Computed values

According to DFT-HSE06, O interstitial near the interface between Al2O3 and Ga-terminated GaAs(001) (6.2 Å into the amorphous Al2O3 from interface 1, the upper cation-terminated (001) face of GaAs against Al2O3, bonded to 1 Al + 1 O at charge 0, bonded to 3 Al at charge -2) (remark: one site in one model; one charge is only metastable; the defect moves or rebonds away from this site; not converged with the cell's size; its depth differs with its charge; this method missed its lab check) has a thermodynamic charge-state transition energy (0/-2) from the valence band top of GaAs of -0.34 eV, a trap level (0/-2) below E_C of GaAs of 1.59 eV, an E(0/-2) − E_V, with E_V of amorphous Al2O3 of 2.46 eV and a CTL (0/-2) depth below the a-Al2O3 CBM of 2.97 eV.

At the TASK level, the arsenic vacancy near the interface between HfO2 and Ga-terminated GaAs(001) (4.7 Å into the GaAs from interface 1, the upper cation-terminated (001) face of GaAs against HfO2, site bonded to 4 Ga) (remark: one site in one model; the defect moves or rebonds away from this site; not converged with the cell's size; the same calculation in HSE06 missed its lab check) shows a thermodynamic charge-state transition energy (-1/-3) from the valence band top of GaAs of 0.91 eV.